First-principles data

1. NbBiI (P3m1): r2SCAN (remark: doubtful: it includes the strain energy of another functional's geometry) enthalpy of formation -0.02 eV atom⁻¹
2. Zr2CoNiIn (Cmmm), (001) in-plane biaxial strain of +1.5%: PBEsol near-Fermi-level density of states (DOS, window half-width ≈ 0.2 eV) 0.633 states/eV per atom, E_strained − E_unstrained 4.267 meV/atom, average in-plane stress (tensile positive) 2.968 GPa
3. ordered Ta0.5Nb0.5MoC (P3m1), P3m1 chemical order, 30% hetero-pairs: r2SCAN near-Fermi-level density of states (DOS, window half-width ≈ 0.4 eV) 0.359 states/eV per atom
4. Be12Co (I4/mmm), -1.5% biaxial strain in the (001) plane: PET-OMat-S (machine-learned potential) E_strained − E_unstrained 3.893 meV/atom, average in-plane stress (tensile positive) -5.308 GPa